First-principles data

MgZnSeS (Pna21) by PET-OMat-S+D3(BJ) (machine-learned potential) => mixing energy relative to MgZnS2 and MgZnSe2 in the Pna21 structure -0.139 meV per atom